DFT results

Crystal & Symmetry & System & Method & Remark & Result \\
\hline
product adduct in the gas-phase ligand-exchange reaction of SnH(CH$_{3}$)$_{3}$ with AlH$_{3}$ to give SnH$_{2}$(CH$_{3}$)$_{2}$ and AlH$_{2}$(CH$_{3}$) & - & singlet state & ωB97X-D3(BJ) & - & ΔS with respect to the free reactants at 298 K and 1 bar -117.3 J/(mol K); additional inter-reactant Sn–Al bond distance 3.08 angstrom; Mayer bond index of the additional Sn–Al bond joining the two reactants 0.20; Hirshfeld fragment charge (first reactant) 0.07 e \\
hydrogenated amorphous silicon carbon nitride (SiCN:H) with 21 at.% H (model composition Si$_{46}$N$_{32}$C$_{26}$H$_{28}$) & - & reaction Si-N + HCl → Si-Cl + H-N of one molecule with one Si-N bond, site-averaged over 3 representative bonds & r²SCAN on r²SCAN+rVV10 geometries & the same calculation in r2SCAN+rVV10 missed its lab check on reaction energies; the glass is a bond-switching model; this glass's gap and easiest reactions may be those of defects; many such bonds gave no path; at some sites the attacked bond doesn't fully break & ΔE$_{rxn}$ (vs. free molecule + empty glass, negative = favourable) 1.20 eV \\
bare tetragonal SrTiO3(001), TiO2-ended & - & ordered monolayer of the carboxylic acid C7H6O2 (R-COOH → RCOO* + H*, R = phenyl, H* on a surface anion), grafting density 2.2 molecules/nm², 2 per simulation cell & rev-vdW-DF2 & - & average number of bonds formed with the substrate 2 per molecule; average adsorbate–substrate bond length d(O–Ti) 2.04 angstrom \\
wurtzite AlN & P63mc & Si on Al's site next to Zr on Al's site, charge 0, spin 1, about C1 symmetry, nucleus: Al with 4 N at 1.89 to 1.94 Å, 2.8 Å from the atom with the most spin & DD-PBE0 on HSE06 geometries & the isotropic part lacks core polarization & isotropic component of the aluminum-27 hyperfine interaction -2.52 MHz; ²⁷Al anisotropic hyperfine constant b (A∥ = a + 2b) 1.99 MHz \\
amorphous In-Ga oxide (In:Ga = 3:1) & - & O atom (bonded to 4 In; 3.21 Å from the defect) at an O vacancy (charge 0; the missing O was bonded to 4 In; nearest metals In at 1.7 Å, In at 2.2 Å, In at 2.4 Å, In at 2.8 Å and In at 3.3 Å) & DFT-r2SCAN & not checked against measurements; a learned potential made the glass; it may ionize in a larger cell; with the core hole its sign may differ & O 1s BE shift (initial state only) vs. mean O BE of the defect-free film -0.09 eV; initial-state O 1s core-level shift (CLS) from the same atom's binding energy in the pristine structure 0.10 eV \\
α-cristobalite SiO$_{2}$(101) with a single-silanol surface concentration of 4.9 × 10¹⁴ cm⁻² & - & reaction O-Al(iBu)2* + NH3 → O-Al(iBu)(NH2)* + isobutane (co-reactant's ligand exchange; following O-H* + Al(iBu)3 → O-Al(iBu)2* + isobutane; the grafted Al is bonded to one O and one OH of the surface), calculated in a cell of 1.63 square nanometers & HSE06-D3(BJ)//r²SCAN+rVV10 with a ωB97M-V cluster correction & r2SCAN+rVV10 missed its lab check on barriers; a barrierless path may exist & E$_{act}$ (adsorbed reactants → TS) 1.08 eV; barrier height measured from the separated reactants -0.06 eV; reverse activation energy relative to the adsorbed products 0.69 eV \\
amorphous mixed oxide of indium, gallium and zinc in the atomic proportions 3:2:1 & - & In atom (neighbours O at 2.05, 2.08, 2.09, 2.13 and 2.61 Å; nearest metal Ga at 3.18 Å; 2.47 Å from the defect) at an O vacancy (charge +2; the missing O was bonded to 2 In, 1 Ga and 1 Zn; nearest metals In at 2.5 Å, Zn at 2.5 Å, In at 2.6 Å, Ga at 3.1 Å and Ga at 3.1 Å) & HSE06 ΔSCF on r²SCAN geometries & not checked against measurements; a learned potential made the glass; without the cell's charged background, about 0.2 eV higher per unit of positive charge & In 3d core-level binding energy shift relative to the In average in the defect-free film 0.34 eV \\
one Cl guest atom on suspended monolayer graphene with a V$_{2}$ vacancy in which the 4 rim carbons are replaced by N & - & - & RPBE-D3(0) on r²SCAN+rVV10 geometries & barely checked against measurements; a lower site may be missing & E$_{ads}$ at the preferred site (vs. isolated atom, > 0 if bound) 0.81 eV; relative energy at the most stable site, ½ Cl$_{2}$ reference 0.49 eV; relative stability vs an adatom on the pristine sheet at the deepest site (negative = more stable) 0.18 eV \\